Computed values

Compound	Case	Theory	Remark	Rate coefficient for ionization by electron impact (Maxwell–Boltzmann distribution, k_BT_e = 2 eV) [m³/s]	Rate coefficient for ionization by electron impact (Maxwell–Boltzmann distribution, k_BT_e = 3 eV) [m³/s]	Rate coefficient for ionization by electron impact (Maxwell–Boltzmann distribution, k_BT_e = 5 eV) [m³/s]	Rate coefficient for ionization by electron impact (Maxwell–Boltzmann distribution, k_BT_e = 10 eV) [m³/s]
gaseous BCl2(hmds)	name: (bis(trimethylsilyl)amino)dichloroborane	binary-encounter-Bethe (BEB) theory on Hartree-Fock orbitals with an ωB97M-V threshold	not checked against measurements	4.7e-16	4.7e-15	3.6e-14	2.1e-13
gaseous VCl3(NHMe)	name: trichloro(methylamido)vanadium	binary-encounter-Bethe (BEB) theory on G0W0 levels//ωB97X-D3(BJ)	not checked against measurements	3.8e-16	3.6e-15	2.5e-14	1.3e-13
gaseous BCl(OH)	name: chloro(hydroxo)boron	binary-encounter-Bethe (BEB) theory on G0W0 levels//ωB97X-D3(BJ)	not checked against measurements	1.8e-16	1.4e-15	9.1e-15	4.8e-14
gaseous SiMe3(CH2Ph)	name: (benzyl)trimethylsilane	binary-encounter-Bethe (BEB) theory on G0W0 levels//ωB97X-D3(BJ)	not checked against measurements	9.4e-16	7e-15	4.4e-14	2.2e-13
gaseous AsH2(SiH3)	name: (silyl)arsine	binary-encounter-Bethe (BEB) theory on G0W0 levels//ωB97X-D3(BJ)	not checked against measurements	3.3e-16	2.7e-15	1.7e-14	8.1e-14
gaseous EtCOOH	name: propionic acid	binary-encounter-Bethe (BEB) theory on G0W0 levels//ωB97X-D3(BJ)	not checked against measurements	1.1e-16	1.2e-15	9.9e-15	6.2e-14
gaseous NbCl4(NCO)	name: tetrachloro(isocyanato)niobium	binary-encounter-Bethe (BEB) theory on G0W0 levels//ωB97X-D3(BJ)	not checked against measurements	3.4e-16	3.5e-15	2.6e-14	1.5e-13
gaseous Ir(OH)3	name: trihydroxoiridium	binary-encounter-Bethe (BEB) theory on G0W0 levels//ωB97X-D3(BJ)	not checked against measurements	5.4e-16	3.6e-15	2e-14	9.3e-14